Within GGA-PBEsol, a 6-atom W cluster on TiN(111), with a full layer of NH in the places of the next N (unreacted with the surface) (remark: the same calculation in r2SCAN+rVV10 missed its lab check; a larger cell may hold a lower, longer shape; rests on an intact structure that is metastable against reacting with the surface; an idealized termination) is found to have an energy of the heaped or upright form less the flat-lying form of -5.27 eV.